Simulation summary

| Crystal | Case | Theory | Remark | Energy of the pre-reaction complex relative to the gas-phase molecule and the bare glass [eV] |
|---|---|---|---|---|
| a-SiCN:H with 39 at.% H (modeled as Si36N22C28H54) | reaction Si-N + HF → Si-F + H-N of one molecule with one Si-N bond, for one typical Si–N bond of length 1.73 Å, Si bound to 1 H and 3 N, departing N bound to 3 Si, Si–N–Si angles of 100° and 131° to this bond | r2SCAN on r2SCAN+rVV10 geometries | not checked against measurements; the glass is a bond-switching model | -0.44 |